Calculated properties

Formula; Space group; Case; Method; Remark; Substitution energy [eV]
MgIrGe; P4/nmm, No. 129; substitutional copper impurity at the iridium site (Cu_{Ir}), 1 in 8; HSE06; -; 1.64
Ta5NbRh2; P-4m2, No. 115; substitutional titanium impurity at the niobium site (Ti_{Nb}), 1 in 4; TM; doubtful: it includes the strain energy of another functional's geometry; -0.29
LiNbO3-type zinc metatitanate; R3c, No. 161; substitutional cadmium impurity at the zinc site (Cd_{Zn}), 1 in 8; r2SCAN+rVV10; -; 0.89
epsilon-indium(III) sulfide; -; substitutional platinum impurity at the indium site (Pt_{In}), 1 in 12; HSE06; doubtful: it includes the strain energy of another functional's geometry; 1.86
InGa5PAs5; Pm, No. 6; substitutional aluminum impurity at the gallium site (Al_{Ga}) (site 4 of 5), 1 in 10; PET-OMat-S+D3(BJ) (machine-learned potential); -; -0.24
Rh5Sn3; Cmmm, No. 65; substitutional gallium impurity at the tin site (Ga_{Sn}) (8-fold site), 1 in 12; HSE06; -; -0.32
GaB2P2Sb; P3m1; Si substituting for P (next to 3 B and 1 Ga), 1 in 8; GAM; -; 0.25
Sc3In3Ga2N8; C2/m, No. 12; substitutional carbon impurity at the nitrogen site (C_{N}) (site 5 of 5), 1 in 24; HSE06; doubtful: it includes the strain energy of another functional's geometry; 3.55
KNaLaNbO5; P4/nmm, No. 129; substitutional tin impurity at the niobium site (Sn_{Nb}), 1 in 4; HSE06; -; 7.74
Ca3WN3; P63/m, No. 176; substitutional oxygen impurity at the nitrogen site (O_{N}), 1 in 12; r2SCAN+rVV10; doubtful: it includes the strain energy of another functional's geometry; -2.02
Ni8AgCu4Sn3; Pmmm, No. 47; substitutional cobalt impurity at the nickel site (Co_{Ni}) (next to 2 Ag, 4 Cu, 4 Ni and 2 Sn), 1 in 16; PBEsol; -; 0.54
Sc5FeZn4; P4/mmm, No. 123; substitutional aluminum impurity at the zinc site (Al_{Zn}) (next to 8 Sc and 6 Zn), 1 in 16; r2SCAN+rVV10; -; -0.14